Compound & Symmetry & System & Functional & Remark & Result \\
\hline
Fe$_4$Co$_5$Ni$_7$ & P2/m & zinc-for-iron substitution (ZnFe) (site 4 of 4), substituted fraction x = 1/8 & DFT (r2SCAN) & - & density of electronic states g(E) within roughly 0.4 eV on either side of the Fermi level 0.704 states/eV per atom; spin polarization near E$_F$ -61.22 %; net magnetic moment of the simulation cell (spin only) 47.31 μB; highest spin magnetic moment among all atomic sites 3.072 μB \\
ordered In$_{0.875}$Ga$_{0.125}$P$_{0.875}$Sb$_{0.125}$ & Cm & neutral antisite antimony on the phosphorus sublattice (SbP) (site 5 of 7), vs. pure elements, 32 atoms/cell & r²SCAN+D4 & doubtful: it includes the strain energy of another functional's geometry & formation energy 0.76 eV \\
BaCF & C2/m & (010) slab, 4.3 Å thin film & hybrid DFT (HSE06) & - & calculated lowest direct band-gap energy E$_{dir}$ 4.235 eV \\
SbGaTe$_3$ & P-1 & neutral antisite gallium on the tellurium sublattice (GaTe) (site 3 of 3), 30 atoms/cell & r²SCAN+D4 & - & calculated largest spacing between adjacent energy levels near the Fermi level 0.427 eV; calculated energy separation between the highest filled and lowest empty states 0.000 eV \\
SrPd$_2$Ga & R-3m & neutral gallium vacancy (VGa) (site 1 of 2), 48 atoms/cell & DFT (r2SCAN) & - & density of electronic states g(E) within roughly 0.4 eV on either side of the Fermi level 0.389 states/eV per atom \\
Hf2ZrN & Cmmm & (100) surface, 4.8 Å film & DFT (r2SCAN) & - & density of electronic states g(E) within roughly 0.2 eV on either side of the Fermi level 1.088 states/eV per atom \\
LiCdBO3 & P-1 & (110) surface, 4.4 Å film & HSEsol & doubtful: it includes the strain energy of another functional's geometry & surface energy 0.81 J/m^2 \\
KCuC$_2$ & P4/mmm & - & DFT-PBEsol & - & electron effective mass 0.53 m_0 \\
KCaBiI$_6$ & P312 & (11-20) slab, 3.9 Å thin film & hybrid DFT (HSE06) & - & E$_{vac}$ − E$_{CBM}$ 3.88 eV \\
rhombohedral trinickel carbide & - & - & TM & - & density of electronic states g(E) within roughly 0.4 eV on either side of the Fermi level 0.627 states/eV per atom \\
ordered Al$_{0.75}$Ga$_{0.25}$GeSe & Pm & - & r²SCAN+D3(BJ) & - & D$_{calc}$ 4.343 g cm⁻³; average distance from each atom to its closest neighbor 2.431 angstrom; a 6.678 angstrom; lattice parameter b 3.861 angstrom; c 11.44 angstrom; lattice parameter β (conventional cell) 101.2 deg \\
Au6In & P4/mmm & - & r²SCAN+SOC & - & density of electronic states g(E) within roughly 0.4 eV on either side of the Fermi level 0.315 states/eV per atom \\
Y$_3$Sc$_3$C$_2$ & C2 & - & r²SCAN+SOC & - & mean atomic volume 22.6 A^3/atom \\
Mg$_2$ZrRh$_4$Ge & P4/mmm & niobium-for-zirconium substitution (NbZr), substituted fraction x = 1/4 & DFT (r2SCAN) & - & a 4.319 angstrom; c 6.379 angstrom; ⟨d⟩ from the doped site to its 14 NNs 2.865 angstrom; change in average atomic volume -0.643 % \\
MgSc2Mn & P4/mmm & (110) surface, 6.7 Å film & hybrid DFT (HSE06) & - & magnetic moment 0.63 Bohr magnetons per atom \\
LaY$_5$As$_6$ & C2/m & (010) slab, 6.2 Å thin film & DFT-PBEsol & - & density of electronic states g(E) within roughly 0.2 eV on either side of the Fermi level 0.525 states/eV per atom \\